Computed values

Compound; Symmetry; Case; Functional; Remark; Result
gaseous (SiF3)2O; -; name: hexafluorodisiloxane; binary-encounter-Bethe (BEB) theory on G0W0 levels//ωB97X-D3(BJ); not checked against measurements; "total ionisation cross section σ_ion for 15 eV electrons 0.00298 Å²; total ionisation cross section σ_ion for 20 eV electrons 1.07 Å²; total ionisation cross section σ_ion for 30 eV electrons 4.78 Å²; total ionisation cross section σ_ion for 50 eV electrons 9.04 Å²; total ionisation cross section σ_ion for 70 eV electrons 10.9 Å²; total ionisation cross section σ_ion for 100 eV electrons 11.9 Å²"
amorphous GaZnO_x (Ga/Zn = 5/1); -; "O atom (bonded to 3 Ga and 1 Zn; 3.44 Å from the defect) at an O vacancy holding two H (charge 0; as two H on metals; the missing O was bonded to 3 Ga; nearest metals Ga at 1.8 Å, Ga at 2.1 Å, Ga at 2.2 Å, Ga at 3.1 Å and Zn at 3.4 Å)"; r2SCAN; "not checked against measurements; a learned potential made the glass; with the core hole its sign may differ"; "initial-state O 1s core-level shift (CLS) from the mean O binding energy in the defect-free film 0.48 eV; initial-state O 1s core-level binding energy shift relative to the same atom in the defect-free structure 0.05 eV"
OH-terminated α-cristobalite SiO2(101) with 4.9 single Si-OH groups per nm²; -; "band of the rock of CH2 bonded to C and O (mixed with the bend of OH bonded to C and Hf; skeletal bend at OH bonded to C and Hf; the 3rd highest in wavenumber of 3 such; one mode per cell) at the reacting site after the step O-HfCl3* + glycol → O-HfCl2(OCH2CH2OH)* + HCl (earlier: HfCl4 binds at O-H and loses Cl as HCl), 1.6 nm² cell"; rev-vdW-DF2; "such values missed their lab check in r2SCAN+rVV10; the product may have lower forms"; vibrational frequency in the harmonic approximation 568 cm^-1
gas-phase abstraction Rh(MeCp)(chd) + Cl → Rh(cyclo[C(CH2)CHCHCHCH])(chd) + HCl; -; chd: 1,3-cyclohexadiene; ωB97X-D3(BJ); -; "ΔS of reaction at 1 bar and 298 K 23.8 J/(mol K); ZPE correction to ΔH_rxn -18.5 kJ mol⁻¹"
h-BN; P63/mmc, hexagonal; carbon atom occupying a boron lattice site neighboring a carbon atom occupying a boron lattice site, at the measured lattice, charge +1, spin 1/2, about C2v symmetry, nucleus: B with 3 N at 1.44 to 1.47 Å, 2.5 Å from the atom with the most spin, mean of 2 alike; PBEsol on HSE06 geometries; -; "a_iso(¹¹B) 1.09 MHz; axial part b of the boron-11 hyperfine tensor (where A∥ = a + 2b) 1.56 MHz; boron-11 quadrupole coupling constant (QCC) 3.20 MHz; Voronoi atomic spin population ρ 0.026 electrons"
amorphous In-Zn oxide (In:Zn = 1:5); -; "Zn atom (bonded to 4 O; 3.81 Å from the defect) at an O vacancy holding one H (charge -1; as H on metal; the missing O was bonded to 1 In and 3 Zn; nearest metals Zn at 1.6 Å, Zn at 1.9 Å, In at 2.1 Å, Zn at 2.5 Å and Zn at 3.1 Å)"; LAK on r2SCAN geometries; "such values missed their lab check; a learned potential made the glass; it may ionize in a larger cell; metals trap two of the electrons, and in HSE06 such forms are almost never as stable as charge +1"; ⁶⁷Zn NQCC (C_Q) 27.1 MHz
the reaction N2O* → NO* + N* on Rh(111) precovered with 1.9 (MeCp) per nm²; -; 1.57 nm² cell; rev-vdW-DF2; not checked against measurements; reaction energy with each species adsorbed separately -1.77 eV
a-InGaZnO (In:Ga:Zn = 1:3:6); -; "H atom (neighbours Zn at 1.62 Å (which has 3 O), Zn at 1.86 Å (4 O); nearest O at 2.32 and 2.71 Å) at an O vacancy with one H 3.6 Å away (charge -1; as H on metal; the missing O was bonded to 4 Zn; the metals nearest to the vacant site are Zn at 1.6 Å, In at 1.6 Å, Zn at 1.9 Å, Zn at 3.3 Å and Zn at 3.5 Å)"; LAK on r2SCAN geometries; "such values missed their lab check, which had only other elements; a learned potential made the glass; metals trap two of the electrons, and in HSE06 such forms are almost never as stable as charge +1"; "quadrupolar coupling C_Q(²H) 0.064 MHz; electric field gradient asymmetry parameter 0.36"
reaction MoH2(EtCp)2* → MoH(EtCp)2* + H* on Mo(110) precovered with 9.1 O per nm²; -; 1.75 nm² cell; harmonic transition-state theory on r2SCAN+rVV10//rev-vdW-DF2; "the same calculation in rev-vdW-DF2 missed its lab check on clean surfaces' barriers; may be too fast, as any rise to the separated fragments isn't counted"; log10(reaction probability per collision from the gas) at 300 °C, site blocking by the layer ignored 0.0
rearranged form of fluorinated wurtzite ZnO(10-10), with F; -; recoil ejection of F from the surface, kick 25° from the outward normal at a random open azimuth to the F atom, which has 2 F-Zn bonds to the surface and is outermost, 1.34 nm² cell at 0 K; r2SCAN molecular dynamics; not checked against measurements; "outward kinetic energy of escaped fluorine (estimated, 6.659 eV recoil) 0.11 eV; outward kinetic energy of escaped fluorine (estimated, 7.242 eV recoil) 0.59 eV; outward kinetic energy of escaped fluorine (estimated, 8.918 eV recoil) 1.93 eV"
tetragonal TaAl3; I4/mmm, tetragonal; D022 structure, in shear on (001) along [110], other stresses relaxed; r2SCAN; -; bond distance r_Ta–Al (bond with the largest elongation, shear strain 17.5%) 3.106 Å
GaN; -; lithium atom occupying a gallium lattice site neighboring the fluorine interstitial, net spin 1 μB at charge 0 and 0 μB at charge -1; r2SCAN; "the same atoms are lower as another defect; such energies were too low in their lab check"; "vertical PL energy, conduction band electron captured by the defect at q = 0 1.21 eV; vertical photoionisation energy for hole release from charge state 0 1.15 eV"
CH3/Si(111):H, with each top-layer Si bonded to a single H; -; coverage 0.87 per nm², intact; r2SCAN+rVV10; "at best metastable, as a reacted form is lower in r2SCAN+rVV10; a bond of the surface opens"; "deformation energy of the substrate 2.10 eV; deformation energy of the adsorbate 0.37 eV; E_int between the deformed adsorbate and surface -2.95 eV; dispersion component of the adsorption energy from the nonlocal correlation functional -0.12 eV; ΔE_ZPE on adsorption 0.18 eV; highest harmonic vibrational frequency of the adsorbate 3138 cm^-1"
slab of Si0.5Ge0.5(100)-(2×1) with each dimer atom's dangling bond saturated by one H and a further 6.5 O atoms adsorbed per nm²; -; 1.23 nm² cell; rev-vdW-DF2//r2SCAN+rVV10; "a rebuilt layer, which a real surface needn't reach; one random arrangement of the alloy; r2SCAN+rVV10 missed its lab check on level shifts"; vacuum-level shift ΔE_vac from the unmodified surface, with the slab-interior potential as reference 0.14 eV
orthorhombic MoN; Pnma, orthorhombic; vacancy-mediated iron diffusion, on Mo's site, paired with a vacancy of Mo, axes b < c < a; PBEsol on r2SCAN geometries; "not checked against measurements; the perfect host can distort, which makes this less sure; activation energies built on it missed their lab check"; "E_m along [010] 2.35 eV; upper-bound migration barrier for diffusion in the (100) plane 2.84 eV; E_m (3D), upper bound 3.23 eV; energy of the highest solute–vacancy exchange transition state above the lowest-energy solute–vacancy pair 1.25 eV"
heavily V-doped ZnO (P6₃mc) at a doping level of 5.9×10²⁰ cm⁻³ (1.39% of Zn replaced); -; periodic array of neutral dopants, at the undoped r2SCAN lattice, no spin-orbit coupling; r2SCAN; not checked against measurements; "centre energy of the second-lowest majority-spin V d band in the conduction band relative to E_v 3.60 eV; bottom of the second-lowest majority-spin vanadium d level in the conduction band above the valence band edge 3.51 eV; top of the second-lowest majority-spin V d-derived conduction-band level, measured from the valence band maximum 3.90 eV; occupancy of the second-lowest spin-majority V d band inside the conduction band 0.0 %; localisation on V of the next-to-lowest majority-spin V d level in the conduction band 66 %"